Simulation summary

aqueous-phase [Zn(C$_{6}$H$_{4}$O$_{2}$)(OH)(H$_{2}$O)]−, tetrahedral, singlet, ligand bound by 2 phenolic O; ligand, in any protonation state: catecholate
functional: ωB97M-V/SMD//B3LYP-D4 with 12 explicit outer waters
total IAO charge on the outer water molecules: -0.39 e

clean W(110), reaction HfCp(NMe2)3 → C11H22HfN3* + H* (by C-H scission; HfCp(NMe2)3 = (cyclopentadienyl)tris(dimethylamido)hafnium) at a full inhibitor layer of 1,2,4-triazole (bound by triazole → C2H3N3*; 2.7 per nm²), in-plane cell area 1.48 nm²
functional: r²SCAN+rVV10
remark: not checked against measurements; a product has no bond to the surface, and might desorb
reaction energy from the separated reactants to the adsorbed products: -0.52 eV

an O vacancy in amorphous In-Ga-Zn oxide (In:Ga:Zn = 5:1:6), mean over samples, Fermi level at the conduction band minimum, against ½O2
functional: HSE
remark: a learned potential made the glass; not checked against measurements
combined formation (lowest) and long-range migration energy, E$_{f}$ + E$_{b}$, in the +2 charge state: 2.94 eV

near-interface Si dangling bond with two C and one N back-bonds at nitrided SiO$_{2}$ on 4H-SiC(11-20), 0.6 Å into the 4H-SiC from interface 1, total charge 0, reaction: Si-F + H2O → Si-OH + HF
functional: r²SCAN
remark: one path at one site in one model; an end point may not be fully relaxed; not checked against measurements
E$_{TS}$ − E$_{FS}$: 0.41 eV

fcc Li
functional: GGA-PBEsol
remark: not checked against measurements
ballistic conductance per unit area across the (001) plane: 0.764 ×10¹⁵ S/m²
ballistic conductance per unit area across the (110) plane: 0.817 ×10¹⁵ S/m²
ballistic conductance per unit area across the (111) plane: 0.801 ×10¹⁵ S/m²
mean ballistic G/A, averaged over all planes: 0.797 ×10¹⁵ S/m²

H_i in a-In-Ga-Zn-O (In:Ga:Zn = 1:1:4), model 4 (156 atoms/cell)
functional: HSE06 + transition-state theory with r²SCAN prefactors
remark: a learned potential made the glass; the activation energy is too high, to judge by measurements
Arrhenius E$_{a}$ of defect diffusivity D, charge +1, 100–400 °C: 1.02 eV
log10 D$_{0}$ (cm²/s), q = +1, 100–400 °C: -1.5

amorphous In-Ga-Zn oxide (In:Ga:Zn = 4:1:1), O atom (bonded to 2 In and 1 Ga; 3.99 Å from the defect) at an O vacancy holding one H (charge -1; as H on metal; the missing O was bonded to 2 In and 1 Ga; nearest metals In at 1.7 Å, In at 1.8 Å, In at 2.1 Å, In at 3.0 Å and In at 3.6 Å)
functional: r²SCAN
remark: not checked against measurements; a learned potential made the glass; it may ionize in a larger cell; metals trap two of the electrons, and in HSE06 such forms are almost never as stable as charge +1; without the cell's charged background, about 0.2 eV higher per unit of positive charge; with the core hole its sign may differ
initial-state O 1s core-level binding energy shift relative to the O average in the defect-free film: 0.17 eV
initial-state O 1s core-level shift (CLS) from the same atom's binding energy in the pristine structure: 0.03 eV

In-doped wurtzite GaN with In on 4.17% of cation sites, unstressed, one Ga$_{46}$In$_{2}$N$_{48}$ SQS, uniform polarity inversion across the flat-layer hexagonal state
functional: GGA-PBEsol
remark: not checked against measurements
polarisation switching barrier: 462.0 meV per formula unit
reaction energy of polarization switching, E$_{final}$ − E$_{initial}$, without dopant rearrangement: 0.0 meV per formula unit
P$_{s}$ along c (ΔP/2): 132.5 μC/cm2

Si, As at an interstitial site, spin-polarized, total moment 0 μB at charge state +3 and 1 μB at charge state +2
functional: DD-r²SCAN
remark: the same atoms are lower as another defect; it has rearranged away from the named sites; one charge is never the lowest (negative U)
total mass-weighted distortion ΔQ (+3/+2): 6.25 amu^½ Å
maximum ionic displacement between the +3 and +2 charge states: 0.72 Å

interstitial metal atom, Ba, in a-SiN:H with hydrogen concentration of 20 at.%, +2 charge state, Fermi level at the middle of the gap, averaged over supercells using the most stable site in each
functional: PBEsol on r²SCAN geometries
remark: not checked against measurements; the glass is a bond-switching model; the guest binds to a flaw of the glass in some cells
heat of solution relative to bulk Ba: -1.63 eV
formation energy with μ_Ba set to the energy of an isolated Ba atom: -3.75 eV

amorphous InGaZnO$_{4}$, O atom (bonded to 1 In and 2 Ga; 2.70 Å from the defect) at interstitial H (charge -1; as a hydroxyl; nearest metals Ga at 2.5 Å, Ga at 2.5 Å, Ga at 2.8 Å, Ga at 2.9 Å and In at 3.0 Å)
functional: HSE06 on r²SCAN geometries
remark: such values missed their lab check; a learned potential made the glass; metals trap two of the electrons, and in HSE06 such forms are almost never as stable as charge +1; includes a lasting rearrangement of the glass
C_Q(¹⁷O): 3.88 MHz

F substituting for O in a Ti$_{3}$AlC(001)/monoclinic HfO$_{2}$(001)/Ti$_{3}$AlC(001) stack, site coordinated to 2 Hf and 1 Ti, 2.7 Å from the electrode's surface plane at interface 1, 7.5×10¹³ cm⁻²
functional: GGA-PBEsol
remark: one site in one model; the defect moves or rebonds away from this site; the oxide holds a little charge at the Fermi level; only its sign was checked against measurements
change in electron barrier height, ΔΦ$_{B}$,n (positive = higher EWF): 0.06 eV

clean C54-TiSi$_{2}$(001), surface Ti atom (bonded to 8 Si, and to Cl and Ta of the adsorbate; level with the adsorbate-free surface's top heavy atom; one of 2 alike) beside reacted TaCl5 (split into Cl4Ta (on Si and Ti) and Cl (on Ti)), at a coverage of 0.64/nm²
functional: r²SCAN ΔSCF on r²SCAN+rVV10 geometries
remark: its lab check passed, but had no case like this; the thin slab distorts; the surface is metastable, as it has a lower form; its calibration, in a metal, may not carry over; other products may be lower
E$_{B}$(Ti 2p3/2) (E$_{F}$ = 0, calibrated to one experimental line): 454.01 eV

ordered Hf$_{0.5}$Zr$_{0.5}$O$_{2}$ (Pc), O vacancy, polar orthorhombic phase, Hf and Zr in alternate (001) planes, charge -1, spin 1/2, on the O site with 2 Hf and 2 Zr at a mean 2.19 Å, about C1 symmetry, nucleus: Hf with 6 O at 2.05 to 2.21 Å, 3.26 Å from the atom with the most spin
functional: PBEsol on HSE06 geometries
spin-up minus spin-down electron count in the atom's Voronoi cell: 0.083 electrons

Pt (Fm-3m), substitutional Nb on the Pt site at the (111) intrinsic stacking fault
functional: r²SCAN
remark: this method missed its lab check
change in fault energy per 1% of sites, estimated for a dilute random solid solution: -8.6 mJ/m²

gaseous Si(vinyl)F2⁺, singlet, cation of: difluoro(vinyl)silicon
functional: ωB97X-D3(BJ)
r(Si-C) (center to ligand): 1.774 Å
r(Si-F) (center to ligand): 1.540 Å
minimum C-Si-F angle: 122 °
∠(C–Si–F)_max: 124 °
F–Si–F angle: 114 °